Q: What does DFT (PBE) give for tantalum niobium nitride (TaNb5N6) (space group P-62m) (remark: doubtful: it includes the strain energy of another functional's geometry)?
A: The formation energy is -1.2 eV/atom.

Q: What does MACE-MPA-0 (machine-learned potential) give for platinum nickel silicide (PtNiSi) (space group F-43m)?
A: The formation energy is -0.6 eV/atom.

Task: estimate the rev-vdW-DF2 result for a freestanding sheet of tantalum disulfide.
Answer: formation energy -1.1 eV/atom

Q: What does r2SCAN+rVV10 give for lithium magnesium bismuth arsenide (Li2Mg2BiAs) (space group P21/m) (superlattice period 2 + 2) (remark: doubtful: it includes the strain energy of another functional's geometry)?
A: The formation energy is -0.6 eV/atom.